First-principles data

- Ta2NbGe3Si3 [C2], +1.5% uniaxial strain along [100]: GGA-PBEsol longest Ge bond length in the first coordination shell 2.877 Å, average lateral strain -0.255 %
- Cu4In3GaO8 [P2/m], +3% uniaxial strain along [100], other dimensions held: GGA-PBEsol mean nearest-neighbour (NN) spacing 1.915 Å, shortest bond length from Ga to its first coordination sphere 2.040 Å, longest Ga bond length in the first coordination shell 2.075 Å
- Ba3ZrTi2O9 [Cmm2], at 7.5 GPa: GGA-PBEsol longest Ba bond length in the first coordination shell 2.911 Å, relative volume variation -4.566 %
- Sc₂InP₃ [P6̄m2], constrained to the Sc₂GaP₃ lattice: GGA-PBEsol near-Fermi-level density of states (DOS, window half-width ≈ 0.2 eV) 0.193 states/eV per atom